Computed values

| crystal | space group | functional | result |
|---|---|---|---|
| MgTlCl<sub>3</sub> | Pnma | r2SCAN+rVV10 | E<sub>form</sub> -1.85 eV per atom |
| In<sub>4</sub>PtRh<sub>3</sub> | I4/mmm | DFT-r2SCAN | per-atom electron population of the occupied Rh(4d) states 8.5; DOS-weighted average of E − E<sub>F</sub> over occupied Rh 4d states -2.43 eV; per-atom electron population of the occupied Pt(5d) states 9.1; DOS-weighted average of E − E<sub>F</sub> over occupied Pt 5d states -3.74 eV; per-atom electron population of the occupied In(5s) states 0.9; DOS-weighted average of E − E<sub>F</sub> over occupied In 5s states -7.10 eV |
| AgBaAs | P-6m2 | r2SCAN+rVV10 | average Bader volume per Ba atom 26.9 Å3; average Bader volume per Ag atom 24.2 Å3; average Bader volume per As atom 30.9 Å3 |
| As1 Li1 O4 Rb2 | Cmc21, orthorhombic | DFT-r2SCAN | C<sub>11</sub> 90.1 GPa; C<sub>12</sub> 21.5 GPa; C<sub>13</sub> 18.2 GPa; C<sub>22</sub> 54.5 GPa; C<sub>23</sub> 28.0 GPa; C<sub>33</sub> 75.1 GPa |